Simulation summary

At the GW (G0W0@PBEsol) level, In2ScAlN4 (Cm) shows a theoretical band gap of 2.10 eV.